formula & symmetry & system & method & calculated VBM–CBM gap [eV] \\
\hline
La3SnO & Pm-3m & biaxial ε∥ = -0.8%, (001) plane & DFT-PBEsol & 0.00 \\
LaScN2 & Cmmm & at the lattice parameters of YScN2 & DFT-HSE06 & 0.00 \\